First-principles data

formula	space group	case	theory	electron affinity [eV]
HfZrSe4	P2/c	sheet, 2 layers	rev-vdW-DF2	5.32
TiS3	-	sheet	r2SCAN meta-GGA	5.04